compound; space group; case; functional; remark; me* [m_e]
SnTeS4; P2/m; -; LDA; -; 0.42
Sr2BiI; R-3m, no. 166; -; TASK; -; 0.41
HfMo2Se8; P-3m1, no. 164; -; r²SCAN+D3(BJ); doubtful; 0.76
ZrPtS4; P2/m, no. 10; -; rVV10; -; 0.43
Cd6S2Se3Te; Cm, no. 8; -; LDA; doubtful: the gap is so narrow that the bands may be inverted; 0.05
Mo4SeTe7; P3m1, no. 156; ε_biax = -3.6% in the (0001) plane, all other strains zero; GLLB-SC; -; 0.46
NaYbSe2; P63/mmc; -; PBEsol; -; 0.48
C10H8BrN3O2; P2_1/m, no. 11; -; rVV10; doubtful; 7.43